Simulation summary

Task: estimate the r²SCAN result for Sc$_{4}$MgRh$_{3}$ (P4/mmm).
Answer: wavelength at the reflectance minimum 530 nm and reflectance at the dip 34 %

Task: estimate the r²SCAN result for KNaAgF$_{6}$ (C2).
Answer: E$_{hull}$ 25 meV atom⁻¹, cohesive energy 3.07 eV atom⁻¹ and mass density 3.04 g/cm^3

Task: estimate the r²SCAN result for TaPt$_{6}$Al (P4/mmm).
Answer: elastic constant C$_{11}$ 370 GPa, elastic constant C$_{12}$ 210 GPa, elastic constant C$_{13}$ 206 GPa, elastic constant C$_{33}$ 364 GPa, elastic constant C$_{44}$ 126 GPa and elastic constant C$_{66}$ 131 GPa

Q: What does r²SCAN give for NbAgGa2 (P4/mmm)?
A: The bare plasma frequency ω$_{pl}$ is 5.00 eV, the root-mean-square Fermi velocity is 8.43 ×10⁵ m/s, the resistivity–mean free path product (ρλ) is 17.6 ×10⁻¹⁶ Ω m², the minimum unscreened plasma frequency is 4.89 eV, the ω$_{p}$,max is 5.21 eV and the best-axis ρλ is 15.9 ×10⁻¹⁶ Ω m².

Q: What does r²SCAN give for CaZn$_{2}$Sn$_{2}$ (P4/nmm)?
A: The CIE L* is 81, the a* value is 0.00, the b* coordinate in CIELAB colour space is -2 and the C*$_{ab}$ is 2.

Q: What does r²SCAN give for Sr$_{2}$MgRh$_{3}$As$_{4}$ (P$\bar{4}$m2)?
A: The nearest-neighbour bond length d(Rh–As) is 2.46 angstrom, the nearest-neighbour bond length d(Mg–As) is 2.64 angstrom and the nearest-neighbour bond length d(Sr–As) is 3.28 angstrom.

Q: What does r²SCAN give for Y$_{3}$Ga$_{7}$Al$_{2}$ (Cmmm)?
A: The shortest Ga–Ga distance is 2.41 angstrom, the nearest-neighbour bond length d(Ga–Al) is 2.44 angstrom and the nearest-neighbour bond length d(Y–Ga) is 2.96 angstrom.

Q: What does r2SCAN+rVV10 give for C$_{38}$H$_{32}$F$_{2}$N$_{2}$Si$_{2}$ (P$\bar{1}$)?
A: The hole effective mass m$_{h}$* at 16° from [010] is 19 m₀ and the hole mass along an axis tilted 20° from [111] is 25 m₀.

Task: estimate the r²SCAN result for SrScSi4 (Pbam).
Answer: Fermi-level density of states 0.41 per eV per atom

Task: estimate the r²SCAN result for Ba$_{2}$RhCuGa$_{6}$ (R$\bar{3}$m).
Answer: barium electric field gradient (V$_{zz}$) -10.5 ×10²¹ V/m², EFG asymmetry parameter η at the Ba site 0.00, unsigned quadrupole coupling constant (QCC) of Ba 59.9 MHz, highest zero-field quadrupole resonance frequency of the Ba nuclei 30.0 MHz, rhodium electric field gradient (V$_{zz}$) 1.70 ×10²¹ V/m² and EFG asymmetry parameter η at the Rh site 0.01

Q: What does r²SCAN give for Mg$_{3}$RhAg$_{2}$ (P$\bar{3}$m1)?
A: The CIE L* is 82, the a* value is 6, the b* coordinate in CIELAB colour space is -1 and the C*$_{ab}$ is 6.

Task: estimate the r²SCAN result for ScAgAl$_{2}$ (P4/mmm).
Answer: imaginary part of the interband dielectric function at 3 eV 10 and imaginary part of the interband dielectric function at 5 eV 11